AlGaSb$_{2}$ (P-4m2) by DFT-LDA -> energy relative to the composition-weighted average of GaSb and AlSb in their F-43m forms 4.452 meV/atom